Crystal  System  Method  Distance between the Mo-N neighbours that the load stretches most (at the highest stress) [Å]  Radius of the largest void, to the nearest nucleus (at the highest stress) [Å]  Largest lateral slip between neighbouring atoms (at the highest stress) [Å]
N at an interstitial site in the Σ9(114)[1$\bar{1}$0] symmetric tilt grain boundary of bcc Mo  N boundary coverage Γ = 1/(0.21 nm²), extension normal to the boundary at 0 K with the in-plane lattice clamped, bicrystal with 36 sites, least width 4.5 Å and 14 Å between adjacent boundaries, its length with clean boundaries defining zero strain  r²SCAN  2.62  2.1  0.2